First-principles data

Q: What does r2SCAN on r2SCAN+rVV10 geometries give for the reaction Si-N + HCl → Si-Cl + H-N of one molecule with one Si-N bond in amorphous SiOCN (hydrogen content 11 at.%, cell composition Si40O40N18C10H14) (one site chosen for a low TS energy: bond length 1.72 Å, Si under attack bound to 1 O and 3 N, departing N bound to 1 H and 2 Si at 116° and 116° from the bond) (remark: barely checked against measurements; the glass is a bond-switching model; probably about 0.2 eV too low, to judge by coupled cluster on molecules; the highest of 2 saddles; the attacked bond doesn't fully break)?
A: The transition-state energy (relative to the free gas and the empty glass) is -0.22 eV and the activation barrier (from the molecule's lowest state beside the bond) is 0.07 eV.

Task: estimate the harmonic transition-state theory on RPBE//rev-vdW-DF2 result for the reaction Ti(CH3CH(CH3)O)N* → Ti(CH3CH(CH3)O)* + N* on N/Ti-terminated TiN(100).
Answer: log10 of the forward rate constant in s⁻¹ (200 °C) -19.4, log10 of the forward rate constant in s⁻¹ (300 °C) -13.6, log10 of the forward rate constant in s⁻¹ (400 °C) -9.5 and log10 of the backward rate constant in s⁻¹ (300 °C, per site at unit coverages) 12.9

Task: estimate the r2SCAN result for a Hf atom (bonded to 8 O at 2.07 to 2.42 Å; 3.3 Å into the amorphous HfO2 from the electrode's outer plane) in a stack of amorphous HfO2 between TiN(001) electrodes with 5.2 more O per nm² (remark: one small model of the interface; the stack has a lower, rebuilt form).
Answer: Bader charge of Hf (ground state) 2.76 e and gain of electrons on the atom with a core hole (in the bands within about 1 eV of the Fermi level) 0.27

Task: estimate the PBEsol result for the band of the Si-Si stretch of SiH2 bonded to two Si (mixed with the motion of the slab's own bonds; the higher in wavenumber of 2 such; one mode per cell) at the reacting site after the step SiH2(g) → SiH2* (at the two atoms of one dimer (bare Si and bare Si)) on clean 2×1-reconstructed Si(001) surface (supercell cross-section 2.4 nm²) (remark: the product may have lower forms).
Answer: mean length of the stretching bonds 2.328 Å

Q: What does PBEsol ΔSCF on r2SCAN+rVV10 geometries give for a C atom (in C4F6; bonded to F and 2 C, and to Si of the surface) of reacted hexafluorobutadiene (turned into C5H3F6 (with CH3 from the slab, on Si)) on (101)-oriented α-cristobalite SiO2 with 4.9 × 10¹⁴ surface Si-CH3 groups/cm² (adsorbed at a surface density of 0.61 × 10¹⁴ per cm²) (remark: not checked against measurements; other products may be lower)?
A: The core-level C 1s binding-energy shift (relative to C bonded to 2 C and F in gaseous C4F6) is -1.77 eV.

Q: What does r2SCAN+rVV10 give for an O atom (in O3Ru; bonded to Ru) of the adsorbed product of the step RuO4 → RuO3* + O* on adsorbate-free Ru(0001) (adsorbed at a surface density of 0.99 × 10¹⁴ per cm²) (remark: the product may have lower forms)?
A: The bond length O-Ru is 1.67 Å and the height above the adsorbate-free surface's top heavy atom is 3.4 Å.

Q: What does r2SCAN with semicore states give for an O atom (bonded to 1 In and 2 Ga at 1.83 to 2.11 Å) in a-InGaZnO4 (low density, 5.24 g/cc) (quenched structure 7, no defects) (remark: such values missed their lab check; a learned potential made the glass)?
A: The quadrupole coupling C_Q of ¹⁷O is 4.78 MHz.

Q: What does PBEsol give for a single tungsten atom on the (111) face of platinum (remark: the same calculation in r2SCAN+rVV10 missed its lab check on metal adatoms)?
A: The adsorption energy from the free atom (negative if bound) is -7.061 eV.

Task: estimate the r2SCAN+rVV10 result for interstitial H in 3R-MoS2 [R3m].
Answer: Bader charge of the H atom (defect charge +1) 0.15 e, Bader charge of the H atom (defect charge 0) 0.05 e and Bader charge of the H atom (defect charge -1) -0.02 e

Task: estimate the HSE06 on r2SCAN+rVV10 geometries result for layered hexagonal (held flat) AlN with Mg on 16.7% of the cation sites and Ta on 8.33% of the cation sites (clamped to the wurtzite phase's (0001) plane at 0% biaxial strain, one quasi-random Al36Mg8Ta4N48 cell) (remark: this method missed its lab check).
Answer: calculated band gap (counting any defect levels) 1.48 eV

Q: What does HISS give for Sn on Hf's site next to a vacancy of O in monoclinic HfO2 [P21/c] (on the O site with 3 Hf neighbours at a mean 2.08 Å, net spin 0 μB at charge 0 and 1 μB at charge -1) (remark: such values missed their lab check)?
A: The relaxation energy (charge 0, from the geometry of charge -1) is 1.06 eV, the Huang Rhys factor (charge 0, from the geometry of charge -1) is 32, the effective phonon energy (charge 0, along the 0/-1 configuration coordinate) is 27 meV, the relaxation energy (charge -1, from the geometry of charge 0) is 1.17 eV, the Huang Rhys factor (charge -1, from the geometry of charge 0) is 40 and the effective phonon energy (charge -1, along the 0/-1 configuration coordinate) is 24 meV.

Q: What does r2SCAN molecular dynamics give for one impact of a neutral 25 eV Ar atom on amorphous Si3N4 bearing fluorine and NH in a rearranged geometry (incident along the normal, aimed at a point 0.1 Å from the middle of the widest gap between the top atoms, on a line that passes 0.24 Å from H 1.7 Å below the top and 0.37 Å from N 2.5 Å below the top, slab at 0 K) (remark: one trajectory, not a mean; a learned potential made the glass)?
A: The greatest depth of the Ar (below the host's highest atom, negative above it) is 2.59 Å, the closest approach of the projectile to any F atom is 2.24 Å, the closest approach of the projectile to any H atom is 1.52 Å, the closest approach of the projectile to any N atom is 1.80 Å and the closest approach of the projectile to any Si atom is 2.31 Å.

Task: estimate the ωB97X-D3(BJ) result for gaseous SbH (name: antimony monohydride).
Answer: Sb-H distance 1.707 Å

Task: estimate the r2SCAN on r2SCAN+rVV10 geometries result for a Cl atom (bonded to 3 Cu of the surface) of reacted MoOCl4 (split into Cl3MoO (on Cu) and Cl (on Cu)) on bare Cu(111) (coverage 1.14 per nm²) (remark: other products may be lower).
Answer: Bader charge of Cl (ground state) -0.53 e, Bader charge of Cl (with the core hole, counting its charge) -0.02 e and adsorbate's gain of Bader electrons with the core hole (which overstates the charge transfer) 0.60

Task: estimate the transition-state theory on optB88-vdW//r2SCAN+rVV10 (no better than guessing on published processes) result for the initial uptake of MoCl5 after the inhibitor hexanethiol (100 Pa; a layer with a one-molecule gap in each cell wherever it stays) on uncovered TiN(100) compared with amorphous SiO2 having an OH density of 4.1 nm⁻² (precursor partial pressure 10 Pa) (remark: r2SCAN+rVV10 missed its lab check on sticking probabilities; first steps on ideal surfaces, not a film's selectivity; one patch of a glass that a learned potential made; the slab has a lower form; this approach missed its lab check on selectivity; uptake on SiO2 may be too low; uptake on TiN(100) is rough).
Answer: log10 of the uptake rate on TiN(100) over that on SiO2 (250 °C) -0.6, log10 of the uptake rate on TiN(100) over that on SiO2 (400 °C) -1.4 and log10 of the uptake rate on TiN(100) over that on SiO2 (550 °C) -1.6

Q: What does optB88-vdW//rev-vdW-DF2 give for the reaction Ni(iPr-amd)2(g) + 4 SiH2I2(g) → NiSi2(s) + 2 CH3CH(CH3)NC(CH3)NC(CH3)CH3(g) + 2 SiI4(g) + 5 H2(g) (iPr-amd: N,N'-diisopropylacetamidinate) (remark: this method missed its lab check, putting depositions too far uphill)?
A: The electronic reaction energy is -0.25 eV, the reaction free energy with each gas at 1 bar (200 °C) is -2.98 eV, the reaction free energy with each gas at 1 bar (300 °C) is -3.45 eV and the reaction free energy with each gas at 1 bar (400 °C) is -3.94 eV.

Task: estimate the r2SCAN+rVV10 result for monoclinic (P21/c) Hf0.5Zr0.5O2 with Mg on 9.38% of the cation sites and compensating vacancies on 4.69% of the O sites (stress-free, one quasi-random Zr15Hf14Mg3O61 cell).
Answer: mean static permittivity (at fixed strain) 17.4, lowest principal static permittivity (at fixed strain) 15.3, middle principal static permittivity (at fixed strain) 18.1 and highest principal static permittivity (at fixed strain) 18.8

Task: estimate the LAK result for YRu4Sn6 [I-42m, no. 121] (r2SCAN-relaxed structure).
Answer: product ρλ of resistivity and mean free path (constant mean free path, along a) 43.5 ×10⁻¹⁶ Ω m², product ρλ of resistivity and mean free path (constant mean free path, along c) 34.3 ×10⁻¹⁶ Ω m² and product ρλ of resistivity and mean free path (constant mean free path, from the conductivity's mean over directions) 39.9 ×10⁻¹⁶ Ω m²

Task: estimate the DD-PBE0 result for the N_O defect in a-In-Ga-Zn-O with a cation ratio of In:Ga:Zn = 10:1:1 (EF at CBM, vs. ½N2 and ½O2, original O-site coordination: 1 Ga (1.87 Å) + 2 In (2.19, 2.31 Å)) (remark: a learned potential made the glass; not checked against measurements, and a related check on crystals missed; one site in one model).
Answer: formation energy (charge +1) 5.48 eV and formation energy (charge -1) 4.13 eV

Q: What does r2SCAN+rVV10 give for the reaction Mg(acnac)* + Cl* → Mg vacancy + MgCl(acnac)(g) (acnac = 4-iminopent-2-en-2-olate) at a top Mg atom (originally bonded to 5 Cl) on MgCl2(10-14) slab (1.56 nm^2 surface supercell) (remark: not checked against measurements)?
A: The desorption energy of the etch product is 2.83 eV.

Task: estimate the r2SCAN-D4//rev-vdW-DF2 result for solid Ir(C16H27)(C2H4)2 (C16H27 has SMILES Cc1c(C(C)C)c(C(C)C)[c-](C)c1C(C)C) (hypothetical P21/c molecular crystal with 4 formula units in the primitive cell, packing taken from the Rh analog) (remark: the same calculation in rev-vdW-DF2 missed its lab check on differences between like compounds).
Answer: static sublimation energy (no vibrations) 102.5 kJ/mol, sublimation enthalpy at 298 K (estimated as the static energy minus 2RT) 97.5 kJ/mol and D4 dispersion part of the static sublimation energy 75.2 kJ/mol

Q: What does PBEsol give for a free-standing (110) slab, 1.2 nm thick, of CoAl [Pm-3m, no. 221] (6 atomic layers thick, top surface covered by an ordered fluorine overlayer at 8.9 atoms nm⁻², T = 300 K, current ∥ [001], from atomic-sphere projections)?
A: The share of the ballistic conductance (layer 6 from the top, Al/Co) is 28.1 %.

Q: What does r2SCAN give for Sr interstitial in a-Si3N4 (net charge 0, mean of the cells) (remark: a learned potential made the glass; the guest binds to a flaw of the glass in some cells)?
A: The Bader charge of Sr (at the start of migration) is 1.58 e, the net spin moment (at the start of migration) is 0 μB, the distance from Sr to its nearest atom (at the start of migration) is 2.46 Å and the strain energy of the glass (at the start of migration) is 4.96 eV.

Q: What does HSE06 on r2SCAN geometries give for an O atom (bonded to 1 In and 2 Ga; 2.72 Å from the defect) at an O vacancy holding one H (charge +1; as H on metal; the missing O was bonded to 1 In and 2 Ga; nearest metals Ga at 1.9 Å, In at 2.0 Å, Ga at 2.9 Å, In at 3.1 Å and Zn at 3.3 Å) in amorphous indium gallium zinc oxide with an atomic ratio of In:Ga:Zn = 1:2:1 (remark: such values missed their lab check; a learned potential made the glass; includes a lasting rearrangement of the glass)?
A: The quadrupole coupling C_Q of ¹⁷O is 5.08 MHz.